NbP (space group P-6m2) | DFT (PBEsol) | density of states within about 0.2 eV of the Fermi level 0.253 states/eV per atom | mean Fermi velocity 3.136 10⁵ m/s | shear modulus (Hill average) 120.6 GPa | Young's modulus (Hill average) 301.2 GPa | elastic constant C11 280.3 GPa | elastic constant C12 120.6 GPa
Mg5Cd3 (space group Pmm2) | PBE+D3(BJ) | density of states within about 0.2 eV of the Fermi level 0.321 states/eV per atom
VBaS3 (space group P6_3/mmc) | DFT-LDA | density of states within about 0.2 eV of the Fermi level 0.733 states/eV per atom | spin polarisation near the Fermi level 80.31 % | largest spin moment on one atom 0.586 μB
NbW (space group R-3m) | WC | density of states within about 0.2 eV of the Fermi level 1.153 states/eV per atom
Rh2MnGe (space group Fm-3m), fixed MnCo2Ge cell | DFT (PBE) | density of states within about 0.2 eV of the Fermi level 0.516 states/eV per atom | mean Fermi velocity 3.695 10⁵ m/s | spin polarisation near the Fermi level -13.62 % | largest spin moment on one atom 3.472 μB
hcp Ag (space group P63/mmc), -1% uniaxial strain along [0001] | DFT (PBE) | density of states within about 0.2 eV of the Fermi level 0.294 states/eV per atom | energy relative to the unstrained cell 0.690 meV/atom | uniaxial stress, positive in tension -1.173 GPa
Ru2NbTi (space group P4/mmm) | DFT-LDA | density of states within about 0.2 eV of the Fermi level 0.767 states/eV per atom | mean Fermi velocity 3.497 10⁵ m/s
SnTiSe4, two-dimensional crystal | DFT-LDA | density of states within about 0.2 eV of the Fermi level 0.211 states/eV per atom